Computed values

[SevenNet-l3i5 (machine-learned potential)] orthorhombic InAl5Rh2Y6Ge4 (Amm2): energy of formation = -0.88 eV per atom